Zn$_5$SSe$_4$ (Cm), neutral Se-site vacancy ($\mathrm{V_{Se}}$) (site 1 of 4), 30-atom supercell, elemental reference states / DFT-LDA (remark: doubtful: it includes the strain energy of another functional's geometry) / defect formation enthalpy ΔH$_f$: 4.1 eV
GeSi$_3$O$_8$ (C2), neutral antisite Ge on the Si sublattice ($\mathrm{Ge_{Si}}$) (site 1 of 2), 24-atom supercell, elemental reference states / GGA-PBEsol (remark: doubtful: it includes the strain energy of another functional's geometry) / defect formation enthalpy ΔH$_f$: 3.6 eV
TaP$_2$ (tantalum diphosphide) (I4/mmm), neutral P-site vacancy ($\mathrm{V_{P}}$), supercell size: 27 atoms, chemical potential limit: P-rich / MACE-MPA-0 (machine-learned potential) / defect formation enthalpy ΔH$_f$: -0.3 eV
Zr2Fe (I4/mcm), neutral Zr interstitial, 24-atom cell, Zr-rich / r²SCAN+SOC (remark: doubtful: it includes the strain energy of another functional's geometry) / defect formation enthalpy ΔH$_f$: 3.6 eV
CaGa2P2 (P63/mmc), neutral P vacancy, 30-atom cell, from the pure elements / PET-OMat-S (machine-learned potential) / defect formation enthalpy ΔH$_f$: 2.6 eV
LiTi2S4 (Fd-3m), neutral S-on-Li antisite, 28-atom cell, from the pure elements / PET-OMAD-S (machine-learned potential) / defect formation enthalpy ΔH$_f$: 3.6 eV
As$_2$Se$_3$ (arsenic selenide), neutral antisite Se on the As sublattice ($\mathrm{Se_{As}}$) (6-fold site) in a sheet, supercell size: 30 atoms, chemical potential limit: As-rich / PET-OMat-S (machine-learned potential) / defect formation enthalpy ΔH$_f$: 1.4 eV
AlGa$_3$N$_3$As (P3m1), neutral N-site vacancy ($\mathrm{V_{N}}$) (site 3 of 3), 32-atom supercell, elemental reference states / PET-MAD-S 1.6 (machine-learned potential) / defect formation enthalpy ΔH$_f$: 2.6 eV
fluorite-type cobalt disilicide (Fm$\bar{3}$m), neutral antisite Co on the Si sublattice ($\mathrm{Co_{Si}}$), supercell size: 24 atoms, chemical potential limit: Si-rich / DFT-LDA / defect formation enthalpy ΔH$_f$: 2.9 eV
Bi$_3$Se$_4$ (bismuth selenide) (R$\bar{3}$m), neutral N interstitial ($\mathrm{N_{i}}$), supercell size: 28 atoms, chemical potential limit: Bi-rich / r²SCAN+D3(BJ) / defect formation enthalpy ΔH$_f$: 2.1 eV
B$_2$NP (P3m1), neutral antisite P on the N sublattice ($\mathrm{P_{N}}$), 36-atom supercell, elemental reference states / PBE+D2 (remark: doubtful: it includes the strain energy of another functional's geometry) / defect formation enthalpy ΔH$_f$: 0.0 eV
AlGa$_3$AsSb$_3$ (R3m), neutral As-site vacancy ($\mathrm{V_{As}}$), 32-atom supercell, elemental reference states / GGA-PBEsol (remark: doubtful) / defect formation enthalpy ΔH$_f$: 3.0 eV
TiSn$_2$Se$_6$ (titanium tin selenide) (R$\bar{3}$), neutral Sn-site vacancy ($\mathrm{V_{Sn}}$), 36-atom supercell, elemental reference states / optB88-vdW (remark: doubtful: it includes the strain energy of another functional's geometry) / defect formation enthalpy ΔH$_f$: 2.4 eV
Li2O (Fm-3m), neutral Li vacancy, 48-atom cell, Li-rich / PBEsol+D3(BJ) / defect formation enthalpy ΔH$_f$: 4.0 eV
B2 ZnAu, neutral B interstitial ($\mathrm{B_{i}}$), supercell size: 32 atoms, chemical potential limit: Au-rich / GGA-PBE / defect formation enthalpy ΔH$_f$: 2.5 eV
FeCoNi intermetallic (Imm2), neutral B interstitial ($\mathrm{B_{i}}$), 27-atom supercell, elemental reference states / DFT-LDA / defect formation enthalpy ΔH$_f$: 0.1 eV